First-principles data

RuCo2NiAl4 (space group P4/mmm), neutral Ru vacancy, 32-atom cell by DFT (PBEsol) → mean density of states in a window of roughly ±0.4 eV centred on EF 0.533 states/eV per atom